Compound, Space group, Method, Result
tetragonal Ag1 Ca2 N1 Sr1, "P4/mmm, tetragonal", r2SCAN+rVV10, shear modulus 27.3 GPa; Young's modulus of elasticity 69.2 GPa; Poisson's ratio ν 0.27; volumetric mass density 3.93 g cm⁻³; incompressibility K 49.3 GPa; universal anisotropy factor A_U 0.34
orthorhombic Br1 Hg2 Tl1, "Cmcm, orthorhombic", r2SCAN+rVV10, real permittivity ε′ at 633 nm 18; ε_2 at 633 nm 4.4
MgPd2PtB, P4/mmm, r2SCAN, shear modulus 27.5 GPa; Young's modulus of elasticity 78.1 GPa; Poisson's ratio ν 0.42; volumetric mass density 10.2 g cm⁻³; incompressibility K 164 GPa; universal anisotropy factor A_U 14
LaAlUO6, P-31c, r2SCAN, mean atoms-in-molecules (AIM) basin volume for La 19.3 Å^3; mean atoms-in-molecules (AIM) basin volume for Al 3.2 Å^3; mean atoms-in-molecules (AIM) basin volume for U 14.3 Å^3; mean atoms-in-molecules (AIM) basin volume for O 14.8 Å^3